Simulation summary

- Ta2Pd3S8 in Pbam, No. 55, 600 K: r²SCAN cubic forces at classical thermal displacements percent of harmonic 22, four phonon percent of heat carrying phonons scattering 10, tunnelling percent of conductivity 2
- La2YScS6 in P21/c, No. 14, conduction-band electrons: r²SCAN + SOC Seebeck coefficient at 900 K (doping 1e+18 per cm³) -772 μV/K, Seebeck coefficient at 900 K (doping 1e+19 per cm³) -574 μV/K, Seebeck coefficient at 900 K (doping 1e+20 per cm³) -377 μV/K, Seebeck coefficient at 900 K (doping 1e+21 per cm³) -191 μV/K
- Ti2VO5 in C2/c, No. 15: r²SCAN+U highest phonon frequency 788 cm-1, highest longitudinal phonon frequency at gamma 777 cm-1, mean phonon frequency 380 cm-1, Debye temperature of the mean phonon frequency 728 K, widest phonon gap 0 cm-1, zero point energy 70.6 meV/atom
- Ba3Co3(TeO6)(PO4)2 in P321, No. 150: r²SCAN+U and HSE06 elastic constant (C11) 109 GPa, elastic constant (C12) 56.3 GPa, elastic constant (C13) 74.8 GPa, elastic constant (C33) 166 GPa, elastic constant (C44) 39.9 GPa, elastic constant (C14) 6.2 GPa
- Cs2SeCl6 in Fm-3m, No. 225: r²SCAN+rVV10 and r²SCAN strongest infrared line 258 cm-1, strongest infrared line's intensity 1485 km/mol, total infrared intensity 1636 km/mol, highest polar longitudinal frequency 309 cm-1
- NbSe2Br2 in P-1, No. 2, holes in the valence band: r²SCAN + SOC (remark: The undoped crystal's own electrons and holes change the coefficient by 10 μV/K or more up to 10¹⁸ per cm³ at 900 K, and the second set's often at heavier doping and lower temperature too. Those values hang on the gap, and on giving electrons and holes the same relaxation time. r2SCAN usually makes a gap too narrow. HSE06 gives these bands a gap of 1.84 eV) highest power factor over relaxation time (300 K) 9.6 ×10¹⁰ W/(m K² s), highest power factor over relaxation time (600 K) 15 ×10¹⁰ W/(m K² s), highest power factor over relaxation time (900 K) 15 ×10¹⁰ W/(m K² s)
- NiRuSbO6 in P-31c, No. 163: r²SCAN+U rms displacement along one axis at 298 K (Ni) 0.071 Å, rms displacement along one axis at 298 K (Ru) 0.057 Å, rms displacement along one axis at 298 K (Sb) 0.060 Å, rms displacement along one axis at 298 K (O) 0.072 Å
- hexagonal diamond Si in P63/mmc, No. 194: r²SCAN + SOC (remark: The undoped crystal's own electrons and holes change the coefficient by 10 μV/K or more up to 10¹⁸ per cm³ at 600 K and up to 10¹⁹ at 900 K, and the second set's often at heavier doping and lower temperature too. Those values, of which some even have their sign reversed, hang on the gap, and on giving electrons and holes the same relaxation time. r2SCAN usually makes a gap too narrow. HSE06 gives these bands a gap of 0.95 eV) undoped conductivity over relaxation time (a, 300 K) 3.3e-05 ×10¹⁸ per Ω m s, undoped conductivity over relaxation time (a, 600 K) 0.033 ×10¹⁸ per Ω m s, undoped conductivity over relaxation time (a, 900 K) 0.44 ×10¹⁸ per Ω m s, undoped conductivity over relaxation time (c, 300 K) 1.2e-05 ×10¹⁸ per Ω m s, undoped conductivity over relaxation time (c, 600 K) 0.011 ×10¹⁸ per Ω m s, undoped conductivity over relaxation time (c, 900 K) 0.15 ×10¹⁸ per Ω m s
- triclinic CaGe2O5, holes in the valence band: HSE06 + SOC Seebeck coefficient at 600 K (doping 1e+18 per cm³) 780 μV/K, Seebeck coefficient at 600 K (doping 1e+19 per cm³) 582 μV/K, Seebeck coefficient at 600 K (doping 1e+20 per cm³) 383 μV/K, Seebeck coefficient at 600 K (doping 1e+21 per cm³) 187 μV/K
- gamma-TeO2: r²SCAN mean phonon frequency (Te) 178 cm-1, mean phonon frequency (O) 409 cm-1
- Sr2AgCuSe2F2 in P-4m2, No. 115, conduction-band electrons: r²SCAN + SOC Seebeck coefficient at 600 K (doping 1e+18 per cm³) -432 μV/K, Seebeck coefficient at 600 K (doping 1e+19 per cm³) -240 μV/K, Seebeck coefficient at 600 K (doping 1e+20 per cm³) -88 μV/K
- AgInO(SeO4) in C2/c, No. 15: r²SCAN + SOC (remark: The undoped crystal's own electrons and holes change the coefficient by 10 μV/K or more up to 10¹⁹ per cm³ at 900 K, and the second set's often at heavier doping and lower temperature too. Those values, of which some even have their sign reversed, hang on the gap, and on giving electrons and holes the same relaxation time. r2SCAN usually makes a gap too narrow. HSE06 gives these bands a gap of 2.26 eV) undoped conductivity over relaxation time (600 K) 0.00034 ×10¹⁸ per Ω m s, undoped conductivity over relaxation time (900 K) 0.020 ×10¹⁸ per Ω m s
- LiCrS2 in P-3m1, No. 164, 300 K: r²SCAN frequency below which heat is carried in 100 nm grains (50%) 141 cm-1, frequency below which heat is carried in 100 nm grains (90%) 249 cm-1
- Y2TiVO6 in P21/c, No. 14: r²SCAN+U rms displacement at 298 K (V, a) 0.059 Å, rms displacement at 298 K (V, b) 0.057 Å, rms displacement at 298 K (V, c) 0.058 Å, rms displacement at 298 K (O, a) 0.076 Å, rms displacement at 298 K (O, b) 0.074 Å, rms displacement at 298 K (O, c) 0.079 Å
- BaAg2GeSe2S2 in C2, No. 5: r²SCAN+rVV10 (remark: without LO-TO splitting) top optical phonon 385 cm⁻¹
- Be2GeSiP4 in I-4, No. 82: r²SCAN largest shear thickness coupling k2 0.3 %, largest clamped film e31f 0.16 C/m², largest harvesting figure 0.3 GPa
- Li4SnS4 in Pnma, No. 62, holes in the valence band: HSE06 + SOC highest power factor over relaxation time (with a coefficient of at least 100 microvolt per K, 300 K) 7.6 ×10¹⁰ W/(m K² s)
- InAl3Sb4 in P-43m, No. 215: r²SCAN+rVV10 highest phonon frequency 331 cm-1, highest longitudinal phonon frequency at gamma 331 cm-1, mean phonon frequency 178 cm-1, Debye temperature of the mean phonon frequency 342 K, widest phonon gap 90 cm-1, zero point energy 33.1 meV/atom
- Mg2NiF6 in P42/mnm, No. 136: r²SCAN+U (remark: without LO-TO splitting) top optical phonon 576 cm⁻¹
- NaNd3GeS7 in P63, No. 173: r²SCAN largest longitudinal e 1.16 C/m², largest longitudinal d 23.0 pC/N, largest shear d 26.7 pC/N, size of hydrostatic d 2.1 pC/N, largest longitudinal g 116 mV m/N, largest thickness coupling k2 7.8 %
- YAgSe2 in P212121, No. 19: r²SCAN + SOC undoped Seebeck coefficient (a, 900 K) -411 μV/K, undoped Seebeck coefficient (b, 900 K) 478 μV/K, undoped Seebeck coefficient (c, 900 K) 622 μV/K
- NiAs-type AlP in P63/mmc, No. 194: r²SCAN (remark: without LO-TO splitting) top optical phonon 458 cm⁻¹
- Zr2Ni2GaBi in I-42d, No. 122, 300 K: r²SCAN lattice thermal conductivity within one 100 nm grain (a) 5.4 W/(m K), lattice thermal conductivity within one 100 nm grain (b) 5.4 W/(m K), lattice thermal conductivity within one 100 nm grain (c) 4.3 W/(m K)
- CuMg2O3 in C2/m, No. 12: r²SCAN and HSE06 strongest infrared line 476 cm-1, strongest infrared line's intensity 1156 km/mol, total infrared intensity 3577 km/mol, highest polar longitudinal frequency 728 cm-1